* amorphous In-Ga-Zn oxide (In:Ga:Zn = 1:4:1), O atom (bonded to 2 Ga and 2 Zn; to 1 Ga and 2 Zn without the defect; 3.75 Å from the defect) at an O vacancy holding one H (charge +1; as H on metal; the missing O was bonded to 1 In, 1 Ga and 1 Zn; nearest metals Ga at 2.1 Å, Zn at 2.1 Å, In at 2.7 Å, Ga at 2.7 Å and Zn at 3.1 Å): r²SCAN (remark: such values missed their lab check; a learned potential made the glass; the sign means little, as η is near 1) quadrupole coupling C_Q of ¹⁷O -2.92 MHz, field-gradient asymmetry η 0.91
* amorphous 2:3:1 indium-gallium-zinc oxide, O atom (bonded to 2 In, 1 Ga and 1 Zn; 3.67 Å from the defect) at interstitial H (charge -1; as a hydroxyl; nearest metals Ga at 2.3 Å, Zn at 2.5 Å, In at 2.6 Å, Ga at 3.1 Å and In at 3.1 Å): LAK on r2SCAN geometries (remark: such values missed their lab check; a learned potential made the glass; metals trap two of the electrons, and in HSE06 such forms are almost never as stable as charge +1; includes a lasting rearrangement of the glass) quadrupole coupling C_Q of ¹⁷O 2.39 MHz
* a-InZnO (In:Zn = 2:1), O atom (bonded to 2 In and 1 Zn at 1.99 to 2.18 Å), defect-free, quenched sample 8: r²SCAN (remark: such values missed their lab check; a learned potential made the glass) quadrupole coupling C_Q of ¹⁷O 3.06 MHz, field-gradient asymmetry η 0.84
* amorphous Ga-Zn oxide (Ga:Zn = 2:1), O atom (bonded to 1 Ga and 2 Zn; 2.99 Å from the defect) at an O vacancy holding one H (charge +1; as H on metal; the missing O was bonded to 3 Ga; nearest metals Ga at 1.8 Å, Ga at 1.9 Å, Ga at 2.8 Å, Ga at 3.5 Å and Ga at 3.7 Å): LAK on r2SCAN geometries (remark: such values missed their lab check; a learned potential made the glass; includes a lasting rearrangement of the glass) quadrupole coupling C_Q of ¹⁷O -4.01 MHz
* amorphous In-Ga-Zn oxide (In:Ga:Zn = 5:1:6), O atom (bonded to 2 In, 1 Ga and 1 Zn at 1.85 to 2.28 Å), defect-free, quenched sample 7: HSE06 on r2SCAN geometries (remark: such values missed their lab check; a learned potential made the glass) quadrupole coupling C_Q of ¹⁷O -2.04 MHz
* amorphous 2:1:3 indium-gallium-zinc oxide, O atom (bonded to 2 In and 2 Zn; 3.34 Å from the defect) at an O vacancy holding two H (charge +2; as one H on metal and a hydroxyl; the missing O was bonded to 4 In; nearest metals In at 2.2 Å, In at 2.2 Å, In at 2.5 Å, Zn at 3.0 Å and In at 3.1 Å): HSE06 on r2SCAN geometries (remark: such values missed their lab check; a learned potential made the glass; includes a lasting rearrangement of the glass) quadrupole coupling C_Q of ¹⁷O 3.67 MHz
* a-InGaO (In:Ga = 1:2), O atom (neighbours Ga at 1.86 Å (which has 4 O), Ga at 1.87 Å (5 O), Ga at 1.91 Å (4 O); 3.06 Å from the defect) at an O vacancy (charge +2; the missing O was bonded to 2 Ga; nearest metals Ga at 1.9 Å, Ga at 2.7 Å, Ga at 2.8 Å, In at 2.8 Å and Ga at 3.1 Å): LAK on r2SCAN geometries (remark: such values missed their lab check; a learned potential made the glass) quadrupole coupling C_Q of ¹⁷O 4.29 MHz, field-gradient asymmetry η 0.34
* a-InZnO (In:Zn = 5:1), O atom (bonded to 2 In and 1 Zn; to 2 In and 2 Zn without the defect; 1.97 Å from the defect) at an O vacancy (charge +2; the missing O was bonded to 3 In and 1 Zn; nearest metals Zn at 2.1 Å, In at 2.4 Å, In at 2.5 Å, In at 2.6 Å and In at 3.1 Å): HSE06 on r2SCAN geometries (remark: such values missed their lab check; a learned potential made the glass) quadrupole coupling C_Q of ¹⁷O 4.41 MHz
* a-InGaO (In:Ga = 2:1), O atom (bonded to 3 In at 2.08 to 2.20 Å), defect-free, quenched sample 6: r²SCAN (remark: such values missed their lab check; a learned potential made the glass) quadrupole coupling C_Q of ¹⁷O 4.30 MHz, field-gradient asymmetry η 0.41
* amorphous 4:1:1 indium-gallium-zinc oxide, O atom (bonded to 1 In and 2 Ga; 2.47 Å from the defect) at an O vacancy with one H 4.2 Å away (charge -1; as H on metal; the missing O was bonded to 1 In and 2 Ga; the metals nearest to the vacant site are Zn at 1.7 Å, In at 1.8 Å, In at 2.3 Å, In at 2.4 Å and Ga at 3.5 Å): HSE06 on r2SCAN geometries (remark: such values missed their lab check; a learned potential made the glass; metals trap two of the electrons, and in HSE06 such forms are almost never as stable as charge +1) quadrupole coupling C_Q of ¹⁷O 4.62 MHz
* a-InGaO (In:Ga = 1:5), O atom (bonded to 2 In and 2 Ga; 3.37 Å from the defect) at an O vacancy with one H 3.2 Å away (charge -1; as H on metal; the missing O was bonded to 3 Ga; the metals nearest to the vacant site are Ga at 1.6 Å, In at 1.8 Å, Ga at 2.1 Å, Ga at 3.1 Å and Ga at 3.4 Å): r²SCAN (remark: such values missed their lab check; a learned potential made the glass; metals trap two of the electrons, and in HSE06 such forms are almost never as stable as charge +1) quadrupole coupling C_Q of ¹⁷O 1.85 MHz, field-gradient asymmetry η 0.66
* a-InGaO (In:Ga = 1:1), O atom (bonded to 2 In and 1 Ga at 1.88 to 2.08 Å), defect-free, quenched sample 8: r²SCAN (remark: such values missed their lab check; a learned potential made the glass) quadrupole coupling C_Q of ¹⁷O 5.70 MHz, field-gradient asymmetry η 0.39
* amorphous In-Ga-Zn oxide (In:Ga:Zn = 1:2:1), O atom (bonded to 1 In and 2 Ga; 3.24 Å from the defect) at an O vacancy (charge 0; the missing O was bonded to 1 In, 1 Ga and 1 Zn; nearest metals Ga at 1.6 Å, Zn at 1.8 Å, In at 2.5 Å, Zn at 3.2 Å and Ga at 3.3 Å): HSE06 on r2SCAN geometries (remark: such values missed their lab check; a learned potential made the glass) quadrupole coupling C_Q of ¹⁷O 6.43 MHz
* a-InZnO (In:Zn = 1:5), O atom (bonded to 1 In and 3 Zn at 1.96 to 2.12 Å), defect-free, quenched sample 5: HSE06 on r2SCAN geometries (remark: such values missed their lab check; a learned potential made the glass) quadrupole coupling C_Q of ¹⁷O 2.05 MHz
* a-GaZnO (Ga:Zn = 1:5), O atom (bonded to 3 Ga; 2.76 Å from the defect) at interstitial H (charge -1; as H on metal; nearest metals Zn at 1.6 Å, Zn at 1.7 Å, Ga at 3.3 Å, Zn at 3.4 Å and Zn at 3.5 Å): r²SCAN (remark: such values missed their lab check; a learned potential made the glass; usually not the lowest form at this charge; includes a lasting rearrangement of the glass) quadrupole coupling C_Q of ¹⁷O 4.97 MHz, field-gradient asymmetry η 0.33
* a-GaZnO (Ga:Zn = 5:1), O atom (bonded to 2 Ga and 1 Zn; 3.97 Å from the defect) at an O vacancy (charge +2; the missing O was bonded to 2 Ga and 2 Zn; nearest metals Ga at 2.2 Å, Ga at 2.4 Å, Zn at 2.5 Å, Zn at 2.8 Å and Ga at 3.4 Å): r²SCAN (remark: such values missed their lab check; a learned potential made the glass) quadrupole coupling C_Q of ¹⁷O 5.16 MHz, field-gradient asymmetry η 0.72
* a-GaZnO (Ga:Zn = 1:1), O atom (bonded to 3 Ga at 1.86 to 1.92 Å), defect-free, quenched sample 6: r²SCAN (remark: such values missed their lab check; a learned potential made the glass) quadrupole coupling C_Q of ¹⁷O 5.56 MHz, field-gradient asymmetry η 0.32
* amorphous 10:1:1 indium-gallium-zinc oxide, O atom (bonded to 4 In; 3.80 Å from the defect) at two interstitial H from a split H2 (charge 0; as one H on metal and a hydroxyl; the metals nearest to either H are In at 1.9 Å, In at 2.0 Å, In at 2.5 Å, In at 2.6 Å and In at 2.7 Å): HSE06 on r2SCAN geometries (remark: such values missed their lab check; a learned potential made the glass) quadrupole coupling C_Q of ¹⁷O -2.15 MHz
* Ga2O3 in the amorphous phase, O atom (bonded to 3 Ga; 3.63 Å from the defect) at interstitial H (charge +1; as a hydroxyl; nearest metals Ga at 2.5 Å, Ga at 2.5 Å, Ga at 2.8 Å, Ga at 2.9 Å and Ga at 3.2 Å): LAK on r2SCAN geometries (remark: such values missed their lab check; a learned potential made the glass; includes a lasting rearrangement of the glass) quadrupole coupling C_Q of ¹⁷O 4.34 MHz
* amorphous 3:2:1 indium-gallium-zinc oxide, O atom (bonded to 2 In and 1 Ga; 3.47 Å from the defect) at interstitial H (charge +1; as a hydroxyl; nearest metals Ga at 2.4 Å, Zn at 2.7 Å, In at 2.7 Å, Ga at 2.8 Å and In at 3.2 Å): LAK on r2SCAN geometries (remark: such values missed their lab check; a learned potential made the glass) quadrupole coupling C_Q of ¹⁷O 4.98 MHz
* In2O3 in the amorphous phase, O atom (of a hydroxyl; neighbours In at 2.27 Å (which has 5 O), In at 2.30 Å (4 O), In at 2.31 Å (5 O); H at 0.985 Å; 0.99 Å from the defect) at an O vacancy holding two H (charge +2; as one H on metal and a hydroxyl; the missing O was bonded to 3 In; nearest metals In at 2.2 Å, In at 2.3 Å, In at 2.4 Å, In at 3.2 Å and In at 3.2 Å): LAK on r2SCAN geometries (remark: such values missed their lab check; a learned potential made the glass) quadrupole coupling C_Q of ¹⁷O -5.47 MHz, field-gradient asymmetry η 0.23
* a-InGaO (In:Ga = 3:1), O atom (bonded to 2 In and 1 Ga; 4.00 Å from the defect) at interstitial H (charge +1; as a hydroxyl; nearest metals Ga at 2.4 Å, In at 2.6 Å, In at 2.7 Å, In at 2.9 Å and In at 3.1 Å): LAK on r2SCAN geometries (remark: such values missed their lab check; a learned potential made the glass) quadrupole coupling C_Q of ¹⁷O 3.26 MHz
* a-GaZnO (Ga:Zn = 1:2), O atom (bonded to 1 Ga and 2 Zn; 2.09 Å from the defect) at interstitial H (charge -1; as a hydroxyl; nearest metals Ga at 2.3 Å, Zn at 2.4 Å, Zn at 2.6 Å, Zn at 2.7 Å and Zn at 3.0 Å): HSE06 on r2SCAN geometries (remark: such values missed their lab check; a learned potential made the glass; metals trap two of the electrons, and in HSE06 such forms are almost never as stable as charge +1; includes a lasting rearrangement of the glass) quadrupole coupling C_Q of ¹⁷O -4.53 MHz
* a-InZnO (In:Zn = 1:2), O atom (bonded to 2 In and 2 Zn; 3.29 Å from the defect) at an O vacancy holding two H (charge +2; as one H on metal and a hydroxyl; the missing O was bonded to 1 In and 3 Zn; nearest metals Zn at 1.9 Å, Zn at 2.0 Å, In at 2.2 Å, Zn at 2.2 Å and Zn at 2.8 Å): HSE06 on r2SCAN geometries (remark: such values missed their lab check; a learned potential made the glass) quadrupole coupling C_Q of ¹⁷O 3.19 MHz